Calculated properties

monoclinic H₂CdGeO₄ (Pm), (001) plane strained biaxially by -3%
functional: SevenNet-l3i5 (machine-learned potential)
energy relative to the unstrained cell: 11.43 meV/atom
mean in-plane stress, positive in tension: -6.662 GPa